First-principles data

Formula	Space group	Method	Result
C14H10O4Sn	P-1	r²SCAN+rVV10	density of states effective mass for electrons 4.6 m0; effective density of states for electrons at T = 300 K 2.5e+20 per cm³; energy separation to the next conduction band 0.02 eV; hole effective mass mh* 6.8 m0; mh* (DOS) 7.8 m0; NV (300 K) 5.5e+20 per cm³
WOBr4	I4	r²SCAN+rVV10	density of states effective mass for electrons 1.5 m0; effective density of states for electrons at T = 300 K 4.6e+19 per cm³; energy separation to the next conduction band 0.52 eV; hole effective mass mh* 2.9 m0; mh* (DOS) 7.7 m0; NV (300 K) 5.3e+20 per cm³
CsNaMoBr₆	P312, #149	r²SCAN+U+rVV10	density of states effective mass for electrons 1.5 m0; effective density of states for electrons at T = 300 K 4.5e+19 per cm³; separation between the lowest conduction band and the next one of the same spin 2.29 eV; energy offset to the CBM of the other spin channel 1.44 eV; hole effective mass mh* 4.6 m0; mh* (DOS) 4.6 m0
C20H18I4N4O2	P-1	r²SCAN+rVV10	density of states effective mass for electrons 1.4 m0; effective density of states for electrons at T = 300 K 4.1e+19 per cm³; energy separation to the next conduction band 0.05 eV; hole effective mass mh* 0.18 m0; mh* (DOS) 1.5 m0; NV (300 K) 4.7e+19 per cm³
CsAgZnCl5	C2/c	r²SCAN+rVV10	density of states effective mass for electrons 4.6 m0; effective density of states for electrons at T = 300 K 2.4e+20 per cm³; separation between the lowest conduction band and the next one of the same spin 4.34 eV; hole effective mass mh* 1.3 m0; mh* (DOS) 4.2 m0; NV (300 K) 2.2e+20 per cm³
Sr3NiInO6	P21/c	r²SCAN+U	density of states effective mass for electrons 4.1 m0; effective density of states for electrons at T = 300 K 2.1e+20 per cm³; separation between the lowest conduction band and the next one of the same spin 0.00 eV; energy offset to the CBM of the other spin channel 1.56 eV; hole effective mass mh* 5.8 m0; mh* (DOS) 5.0 m0
CoN₂F₂	P3̄m1, #164	r²SCAN+rVV10	density of states effective mass for electrons 21 m0; effective density of states for electrons at T = 300 K 2.4e+21 per cm³; separation between the lowest conduction band and the next one of the same spin 0.00 eV; hole effective mass mh* 30 m0; mh* (DOS) 20 m0; NV (300 K) 2.3e+21 per cm³
CsRb₂Sb₂Br₉	P3̄m1, #164	r²SCAN+rVV10	density of states effective mass for electrons 1.2 m0; effective density of states for electrons at T = 300 K 3.1e+19 per cm³; energy separation to the next conduction band 0.18 eV; hole effective mass mh* 0.80 m0; mh* (DOS) 1.6 m0; NV (300 K) 4.9e+19 per cm³
ZnCoGeO₄	P4₁22, #91	r²SCAN+U	density of states effective mass for electrons 0.32 m0; effective density of states for electrons at T = 300 K 4.6e+18 per cm³; separation between the lowest conduction band and the next one of the same spin 0.87 eV; hole effective mass mh* 3.0 m0; mh* (DOS) 5.4 m0; NV (300 K) 3.2e+20 per cm³
BaTm₂Te₄	Pnma, #62	r²SCAN+rVV10	density of states effective mass for electrons 0.48 m0; effective density of states for electrons at T = 300 K 8.5e+18 per cm³; energy separation to the next conduction band 0.26 eV; hole effective mass mh* 0.50 m0; mh* (DOS) 0.77 m0; NV (300 K) 1.7e+19 per cm³
Ba2InMoO6	R-3m	r²SCAN+U	density of states effective mass for electrons 6.3 m0; effective density of states for electrons at T = 300 K 4e+20 per cm³; separation between the lowest conduction band and the next one of the same spin 0.00 eV; energy offset to the CBM of the other spin channel 0.52 eV; hole effective mass mh* 5.5 m0; mh* (DOS) 5.8 m0
Tl₂MoF₆	P3̄m1, #164	r²SCAN+U	density of states effective mass for electrons 4.8 m0; effective density of states for electrons at T = 300 K 2.6e+20 per cm³; separation between the lowest conduction band and the next one of the same spin 2.09 eV; energy offset to the CBM of the other spin channel 1.06 eV; hole effective mass mh* 10 m0; mh* (DOS) 15 m0
NaLi₂CrCl₆	C2/c, #15	r²SCAN+U	density of states effective mass for electrons 11 m0; effective density of states for electrons at T = 300 K 8.7e+20 per cm³; separation between the lowest conduction band and the next one of the same spin 0.14 eV; hole effective mass mh* 5.2 m0; mh* (DOS) 8.2 m0; NV (300 K) 5.9e+20 per cm³
C9H9N3O2S2	P-1	r²SCAN+rVV10	density of states effective mass for electrons 2.7 m0; effective density of states for electrons at T = 300 K 1.1e+20 per cm³; energy separation to the next conduction band 0.24 eV; hole effective mass mh* 5.1 m0; mh* (DOS) 4.8 m0; NV (300 K) 2.7e+20 per cm³
Rb₃Ca₂Br₃Cl₄	Immm, #71	r²SCAN+rVV10	density of states effective mass for electrons 0.42 m0; effective density of states for electrons at T = 300 K 6.9e+18 per cm³; energy separation to the next conduction band 0.39 eV; hole effective mass mh* 4.3 m0; mh* (DOS) 8.4 m0; NV (300 K) 6.1e+20 per cm³
Eu2SeBr2	P-3m1	r²SCAN+rVV10	density of states effective mass for electrons 0.75 m0; effective density of states for electrons at T = 300 K 1.6e+19 per cm³; separation between the lowest conduction band and the next one of the same spin 1.89 eV; energy offset to the CBM of the other spin channel 0.50 eV; hole effective mass mh* 7.6 m0; mh* (DOS) 7.7 m0
Rb2HgZr3O8	R3m	DFT (r2SCAN)	density of states effective mass for electrons 0.60 m0; effective density of states for electrons at T = 300 K 1.2e+19 per cm³; energy separation to the next conduction band 1.40 eV; hole effective mass mh* 2.5 m0; mh* (DOS) 5.8 m0; NV (300 K) 3.5e+20 per cm³
Cs₃Rb₂AgCl₆	C2/m, #12	r²SCAN+rVV10	density of states effective mass for electrons 0.45 m0; effective density of states for electrons at T = 300 K 7.6e+18 per cm³; energy separation to the next conduction band 1.71 eV; mh* (DOS) 21 m0; NV (300 K) 2.3e+21 per cm³; valence-band separation Ev1 − Ev2 0.19 eV
Y₃AgO₆	P1̄, #2	DFT (r2SCAN)	density of states effective mass for electrons 2.2 m0; effective density of states for electrons at T = 300 K 8.1e+19 per cm³; energy separation to the next conduction band 4.13 eV; hole effective mass mh* 2.0 m0; mh* (DOS) 7.6 m0; NV (300 K) 5.2e+20 per cm³
Sr₂GaRuO₆	C2/m, #12	DFT (r2SCAN)	density of states effective mass for electrons 2.5 m0; effective density of states for electrons at T = 300 K 1e+20 per cm³; separation between the lowest conduction band and the next one of the same spin 0.33 eV; hole effective mass mh* 2.5 m0; mh* (DOS) 3.0 m0; NV (300 K) 1.3e+20 per cm³
Ba2ZnSbN	P21/m	r²SCAN+rVV10	density of states effective mass for electrons 2.3 m0; effective density of states for electrons at T = 300 K 8.6e+19 per cm³; energy separation to the next conduction band 0.00 eV; hole effective mass mh* 0.28 m0; mh* (DOS) 0.82 m0; NV (300 K) 1.9e+19 per cm³
Cs2AgCuCl4	Fddd	r²SCAN+rVV10	density of states effective mass for electrons 0.44 m0; effective density of states for electrons at T = 300 K 7.2e+18 per cm³; energy separation to the next conduction band 0.72 eV; hole effective mass mh* 26 m0; mh* (DOS) 21 m0; NV (300 K) 2.4e+21 per cm³
As₂Te₂O₉	Cc, #9	DFT (r2SCAN)	density of states effective mass for electrons 0.98 m0; effective density of states for electrons at T = 300 K 2.4e+19 per cm³; energy separation to the next conduction band 0.17 eV; hole effective mass mh* 3.7 m0; mh* (DOS) 3.3 m0; NV (300 K) 1.5e+20 per cm³
Fr3LaNb2O8	P-3m1	DFT (r2SCAN)	density of states effective mass for electrons 0.41 m0; effective density of states for electrons at T = 300 K 6.5e+18 per cm³; energy separation to the next conduction band 0.08 eV; hole effective mass mh* 5.9 m0; mh* (DOS) 13 m0; NV (300 K) 1.2e+21 per cm³
K₂MgThTe₄	P2/m, #10	r²SCAN+rVV10	density of states effective mass for electrons 1.3 m0; effective density of states for electrons at T = 300 K 3.5e+19 per cm³; energy separation to the next conduction band 0.93 eV; hole effective mass mh* 0.90 m0; mh* (DOS) 1.7 m0; NV (300 K) 5.5e+19 per cm³
TlHoGeBr₆	P312, #149	r²SCAN+rVV10	density of states effective mass for electrons 4.3 m0; effective density of states for electrons at T = 300 K 2.2e+20 per cm³; energy separation to the next conduction band 0.11 eV; hole effective mass mh* 1.7 m0; mh* (DOS) 1.7 m0; NV (300 K) 5.5e+19 per cm³
BaH₂Te₂O₈	P2₁/c, #14	DFT (r2SCAN)	density of states effective mass for electrons 0.56 m0; effective density of states for electrons at T = 300 K 1.1e+19 per cm³; energy separation to the next conduction band 0.33 eV; hole effective mass mh* 17 m0; mh* (DOS) 13 m0; NV (300 K) 1.2e+21 per cm³
RbInGa₂Br₈	P3̄, #147	r²SCAN+rVV10	density of states effective mass for electrons 0.46 m0; effective density of states for electrons at T = 300 K 7.9e+18 per cm³; energy separation to the next conduction band 0.68 eV; hole effective mass mh* 1.9 m0; mh* (DOS) 4.7 m0; NV (300 K) 2.6e+20 per cm³
CaBeTeO₅	C2/c, #15	DFT (r2SCAN)	density of states effective mass for electrons 0.60 m0; effective density of states for electrons at T = 300 K 1.2e+19 per cm³; energy separation to the next conduction band 1.85 eV; hole effective mass mh* 2.6 m0; mh* (DOS) 2.6 m0; NV (300 K) 1.1e+20 per cm³
C₁₀H₂₃N₂O₂PS₂	P1̄, #2	r²SCAN+rVV10	density of states effective mass for electrons 6.2 m0; effective density of states for electrons at T = 300 K 3.9e+20 per cm³; energy separation to the next conduction band 0.01 eV; mh* (DOS) 18 m0; NV (300 K) 1.9e+21 per cm³; valence-band separation Ev1 − Ev2 0.17 eV
Zn₂Te₂O₇	P1, #1	DFT (r2SCAN)	density of states effective mass for electrons 1.5 m0; effective density of states for electrons at T = 300 K 4.4e+19 per cm³; energy separation to the next conduction band 1.45 eV; hole effective mass mh* 6.7 m0; mh* (DOS) 8.3 m0; NV (300 K) 6e+20 per cm³
NaPaTiO5	C2/c	DFT (r2SCAN)	density of states effective mass for electrons 24 m0; effective density of states for electrons at T = 300 K 2.9e+21 per cm³; energy separation to the next conduction band 0.00 eV; hole effective mass mh* 2.4 m0; mh* (DOS) 6.1 m0; NV (300 K) 3.8e+20 per cm³